{"compound": "amorphous InGaZnO4", "system": "Ga atom (bonded to 4 O; 3.93 Å from the defect) at an O vacancy holding two H (charge 0; as two H on metals; the missing O was bonded to 1 In, 1 Ga and 1 Zn; nearest metals Ga at 1.9 Å, Zn at 2.3 Å, In at 2.5 Å, Ga at 2.8 Å and Ga at 3.1 Å)", "method": "r2SCAN meta-GGA", "remark": "such values missed their lab check; a learned potential made the glass; includes a lasting rearrangement of the glass", "gallium-71 quadrupolar coupling C_Q [MHz]": -17.9, "η_Q": 0.77}